C2H4AlCl4Cu [Pna21] by r2SCAN+rVV10 → electron effective mass 3.00 electron masses
Li₂CdGeCl₆ [R3] by DFT-r2SCAN → electron effective mass 1.10 electron masses
CaMn₂(P₂O₇)₂ [P1] by r2SCAN+U → electron effective mass 11.00 electron masses
Fr3Hg2Cl7 [I4/mmm] by r2SCAN+rVV10 → electron effective mass 0.45 electron masses
wolframite-type MnWO₄ by r2SCAN+U → electron effective mass 3.80 electron masses
CsNa₂Cl₃·2H₂O [C2/c] by DFT-r2SCAN → electron effective mass 0.44 electron masses
barium neodymium oxide (BaNd₂O₄) [Pnma] by DFT-r2SCAN → electron effective mass 0.73 electron masses
CsPb2MnCl8 [P-1] by r2SCAN+U+rVV10 → electron effective mass 39.00 electron masses
K₃GdSi₂O₇ [P6₃/mcm] by DFT-r2SCAN → electron effective mass 0.64 electron masses
cobalt gallium sulfide (CoGa₂S₄) [I4̄] by DFT-r2SCAN → electron effective mass 2.70 electron masses
CH₄FrN₃ [Pnma] by r2SCAN+rVV10 → electron effective mass 0.70 electron masses
Rb2NbS3 [P-1] by r2SCAN+rVV10 → electron effective mass 2.40 electron masses
CuSe₂O₅ [P2₁/c] by DFT-r2SCAN → electron effective mass 30.00 electron masses
C₁₂H₁₂CuN₄O₄ [C2/c] by r2SCAN+rVV10 → electron effective mass 19.00 electron masses
1T-Gd2CCl2 [P-3m1] by r2SCAN+rVV10 → electron effective mass 0.57 electron masses
cesium gadolinium yttrium telluride (Cs₂GdYTe₄) [P3̄m1] by r2SCAN+rVV10 → electron effective mass 0.56 electron masses